DFT results

chlorinated (-111)-oriented slab of monoclinic HfO2 with 9.2 × 10¹⁴ chlorine atoms per cm², reaction Hf(CF3COO)2* + 2 Cl* → Hf vacancy + HfCl2(CF3COO)2(g) at a top Hf atom (originally bonded to 4 O and 3 Cl), surface unit cell of 1.31 nm² by HSE06-D3(BJ)//r2SCAN+rVV10 (remark: not checked against measurements; includes the strain of a crowded layer; may include a rearrangement of the surface) => desorption energy of the etching product 3.01 eV